DFT results

- TlAlF4 (space group P4/mmm): r2SCAN heat of formation -3.26 eV/atom
- HoB2 (space group P6/mmm): PBE bulk modulus K 170 GPa
- SrLaC3 (space group I213): r2SCAN heat of formation -0.17 eV/atom
- (ClO2F)(ClF) (space group P1): r2SCAN+rVV10 heat of formation -0.36 eV/atom
- Ba3Zn2Ga4 (space group P-62m): r2SCAN largest atomic magnetic moment 0.06 Bohr magnetons, volume magnetization μ0M 0.01 T, magnitude of the spin polarization at the Fermi level 29 %, magnetic energy difference ΔE = E_other − EFM (lowest-energy other order) 6 meV per magnetic atom
- rutile CrO2 (space group P42/mnm): r2SCAN largest atomic magnetic moment 1.83 Bohr magnetons, volume magnetization μ0M 0.83 T, magnitude of the spin polarization at the Fermi level 100 %, magnetic energy difference ΔE = E_other − EFM (lowest-energy other order) 49 meV per magnetic atom [lab value: saturation magnetisation = 0.647 T (298 K)]
- BaEuSi4 (space group P-3m1): r2SCAN density ρ 4.79 g/cc, formation energy ΔEcp relative to the most competing phases 41 meV atom⁻¹, E_coh per atom 4.29 eV/atom, total density of states (TDOS) at EF 0.35 per eV per atom
- LiLa2TaO6 (space group R-3): HSE06 calculated band gap Eg 5.78 eV
- S8O (space group P-1): HSE06 calculated band gap Eg 2.80 eV
- NaV2Br6 (space group Fdd2), transition: Curie: r2SCAN+U fit to orders Curie–Weiss temperature ΘCW from exchange parameters fitted to magnetic orderings 116 K, spin-wave bandwidth (total-energy mapping method) 52 meV, spin-wave stiffness constant from a fit to the energies of magnetic configurations 60 meV Å²
- Ba3Ca3InBi2 (space group P-62m): PBE heat of formation -0.70 eV/atom
- ZnMnPt2O6 (space group Cmmm): r2SCAN density ρ 9.20 g/cc, E_coh per atom 4.40 eV/atom, total density of states (TDOS) at EF 0.166 per eV per atom
- HgPtCl6 (space group R3): r2SCAN+rVV10 volume per atom 25.0 Å³ per atom
- BaZrTe3 (space group Pnma): r2SCAN+rVV10 heat of formation -1.44 eV/atom
- W2RuB2 (space group Immm): r2SCAN net magnetic moment μ 0.00 Bohr magnetons per atom
- TiSiS (space group P4/nmm): r2SCAN density ρ 4.02 g/cc, formation energy ΔEcp relative to the most competing phases 40 meV atom⁻¹, E_coh per atom 5.17 eV/atom, total density of states (TDOS) at EF 0.22 per eV per atom
- RbTaF6 (space group R-3): DD-r2SCANH with spin-orbit coupling calculated band gap Eg 12.05 eV
- Rb2Te2 (space group P-62m): r2SCAN+rVV10 bulk modulus K 14 GPa
- Cu2AlBS4 (space group I-4): HSE06 calculated band gap Eg 3.00 eV
- Bi2HfO4Se (space group Pc): r2SCAN+rVV10 net magnetic moment μ 0.00 Bohr magnetons per atom
- CsFeO2 (space group P41212), double counting: following, kelvin: 600: PBEsol+DMFT at 600 K, paramagnetic charge gap of the paramagnetic DMFT solution 3.8 eV, largest dynamically screened local magnetic moment along a single axis in the paramagnetic phase (DMFT) 4.6 Bohr magnetons, largest single-axis instantaneous local moment from dynamical mean-field theory 4.66 Bohr magnetons
- Tl2HgGeTe4 (space group I-42m), start: r²SCAN: GW (G0W0 from r2SCAN) calculated band gap Eg 0.55 eV
- SrOs2Si2 (space group I4/mmm): r2SCAN density ρ 9.56 g/cc, E_coh per atom 6.00 eV/atom, total density of states (TDOS) at EF 0.43 per eV per atom
- Ta3Mo2C4 (space group R-3m): r2SCAN net magnetic moment μ 0.00 Bohr magnetons per atom